Calculated properties

1. hydroxylated monoclinic HfO2(001), with 7.6 bridging OH per nm², surface Hf atom (bonded to 6 O, and to O of the adsorbate; 1.1 Å below the adsorbate-free surface's top heavy atom) beside reacted HCOOH (split into CHO2 (on Hf) and H (on O)), coverage 0.95 per nm²: r2SCAN+rVV10 (remark: other products may be lower) min. Hf-O bond distance 2.05 Å, length of the longest hafnium–oxygen bond 2.25 Å, surface–adsorbate Hf–O bond length 2.18 Å